{"compound": "a-InZnO (In:Zn = 2:1)", "system": "In atom (bonded to 5 O; to 6 O without the defect; 2.57 Å from the defect) at interstitial H (charge +1; as a hydroxyl; nearest metals Zn at 2.5 Å, In at 2.6 Å, In at 2.7 Å, In at 3.1 Å and Zn at 3.1 Å)", "method": "r2SCAN meta-GGA", "remark": "not checked against measurements; a learned potential made the glass; includes a lasting rearrangement of the glass; without the cell's charged background, about 0.2 eV higher per unit of positive charge; with the core hole its sign may differ", "initial-state chemical shift of the In 1s binding energy from its mean in the defect-free film [eV]": -0.02, "In 1s binding energy shift in the initial-state approximation, relative to the same atom without the defect [eV]": -0.12}
{"compound": "reaction Ir(cod)Cp(g) + 33/2 O2(g) → Ir(s) + 13 CO2(g) + 3/2 H2(g) + 7 H2O(g)", "system": "cod: 1,5-cyclooctadiene", "method": "RPBE//rev-vdW-DF2", "remark": "this method missed its lab check, putting depositions too far uphill", "reaction energy (electronic) [eV]": -67.84, "ΔG at 200 °C with each gas at 1 bar [eV]": -70.20, "ΔG at 300 °C with each gas at 1 bar [eV]": -70.72, "ΔG at 400 °C with each gas at 1 bar [eV]": -71.25}
{"compound": "Ti2AlN", "space_group": "P63/mmc, no. 194", "system": "vacancy-mediated Nb diffusion, occupying the Al lattice site, associated with a missing Al atom", "method": "r2SCAN meta-GGA", "remark": "this method missed its lab check", "E_a for diffusion at constant c_v [eV]": 0.93}
{"compound": "Si(100)-(2×1):Cl with Cl–Si–Si–Cl dimers", "system": "surface Si atom (bonded to Cl and 3 Si, and to C of the adsorbate; 1.8 Å below the adsorbate-free surface's top heavy atom) beside intact adsorbed CH2, at a coverage of 0.85/nm²", "method": "r2SCAN on r2SCAN+rVV10 geometries", "remark": "at best metastable, as a reacted form is lower", "initial-state Bader charge of Si (no core hole) [e]": 1.31, "final-state Bader charge of Si, including the core-hole charge [e]": -0.13}